{"compound": "TeSe2", "space_group": "R-3", "method": "r²SCAN", "formation energy per atom [eV per atom]": 0.01}
{"compound": "TiMnB4", "space_group": "P6/mmm", "method": "r²SCAN", "formation energy per atom [eV per atom]": -0.73}